First-principles data

rVV10 gives WF3 [C2/m] (+1.6% biaxial strain in the (001) plane) a volume of 12.5 Å³/atom. SCAN predicts that NiPdTi2 [P4mm] has a density of states within about 0.2 eV of the Fermi level of 1.138 states/eV per atom and a mean Fermi velocity of 2.161 10⁵ m/s. DFT (PBEsol) gives scheelite-type yttrium orthovanadate a computed band gap of 2.77 eV. In the lab, YVO4 (I41/amd) shows an optical gap of 4.0 eV (absorption edge, approximate). r2SCAN meta-GGA predicts that C3Ge4Si2Sn3 [Cm] has a density of 5.445 g/cm³, a mean distance to the nearest neighbour of 2.111 Å, a lattice constant a of 6.495 Å, a lattice constant b of 11.25 Å, a lattice constant c of 6.537 Å and a β of the conventional cell of 109.3 °. r2SCAN meta-GGA predicts that PSiW2 [P4mm] has a lattice constant a of 3.149 Å, a lattice constant c of 5.601 Å, a density of 12.76 g/cm³ and a mean distance to the nearest neighbour of 2.506 Å. HSE06 hybrid DFT gives CaO6Sc2Zr [R3] a computed smallest direct gap of 6.156 eV. HSE03 predicts that Cl2Cs2F4S [I4/m] has a computed smallest direct gap of 2.919 eV. DFT (PBEsol) gives PtPdNi2Si2 [P4mm] an elastic constant C33 of 387.7 GPa, an elastic constant C44 of 76.11 GPa, a Poisson's ratio (Hill average) of 0.348, a longitudinal speed of sound in a polycrystal of 5.530 km/s, a transverse speed of sound in a polycrystal of 2.669 km/s and an elastic Debye temperature of 385.2 K.